Simulation summary

Ac2H8Sr (space group Immm, orthorhombic) by r²SCAN => energy spacing of the two uppermost valence bands 0.93 eV
C21H14N2O2 (space group P-1, triclinic) by r²SCAN+rVV10 => energy spacing of the two uppermost valence bands 0.08 eV